Computed values

Mg2HgTe3 (Cc) by PET-OMAD-S (machine-learned potential) -> shear modulus (Hill average) 8.56 GPa, Young's modulus (Hill average) 23.87 GPa, Poisson's ratio (Hill average) 0.395, longitudinal speed of sound in a polycrystal 3.084 km/s, transverse speed of sound in a polycrystal 1.285 km/s, elastic Debye temperature 133.9 K
monoclinic VBiO5 (C2/c), ε_biax = +1.5% in the (001) plane, all other strains zero by LDA -> energy relative to the unstrained cell 2.090 meV/atom, mean in-plane stress, positive in tension 1.423 GPa
FeAs2O (Pmc21), -1.2% uniaxial strain along [100] by rVV10 -> volume 19.4 Å³/atom
rhombohedral ordered Mg0.2Zn0.8Se0.4Te0.6 (R3m), uniaxial [1-100] strain of -2% by r²SCAN+SOC -> theoretical band gap 0.84 eV
NiAs-type AlAs (P63/mmc) by GGA-PBEsol -> formation energy -0.26 eV/atom; vs lab value: AlAs (zincblende, F-43m): formation enthalpy = -116.3 kJ/mol (300 K)
tetragonal Ni2AuIn (P4/mmm), constrained to the Pd2AuIn lattice by LAK -> density of states within about 0.2 eV of the Fermi level 0.619 states/eV per atom, spin polarisation near the Fermi level -41.01 %, largest spin moment on one atom 0.754 μB
tetragonal Ba3SiO5 (I4/mcm) by r²SCAN+D3(BJ) -> mean electronic relative permittivity 3.570, long-wavelength refractive index (mean over directions) 1.889, birefringence (extraordinary less ordinary index) -0.013
AlBN2 (P-4m2) by r²SCAN -> mean electron effective mass 0.40 m_e
hexagonal ScIn2 (P6/mmm) by LDA (remark: doubtful: it includes the strain energy of another functional's geometry) -> formation energy -0.37 eV/atom
hexagonal Y2Cu2Te (P-6m2) by r²SCAN+SOC -> density of states within about 0.2 eV of the Fermi level 0.603 states/eV per atom
monoclinic PtAg3 (C2/m) by MACE-MPA-0 (machine-learned potential) -> volume 17.2 Å³/atom
monoclinic WSnS2Te2 (C2) by TM (remark: doubtful: it includes the strain energy of another functional's geometry) -> formation energy -0.10 eV/atom
tetragonal ScPdCuGe2 (I-4m2) by GGA-PBEsol -> volume 16.1 Å³/atom
tetragonal AlNbPt2 (P4/mmm) by r²SCAN -> formation energy -0.88 eV/atom
tetragonal NaZn2GaO4 (I-42m), -1% biaxial strain parallel to (110) by r²SCAN (remark: without LO-TO splitting) -> highest zone-center phonon frequency 657 cm-1
monoclinic Zn7SeS5Te (Cm) by HSE -> formation energy -0.88 eV/atom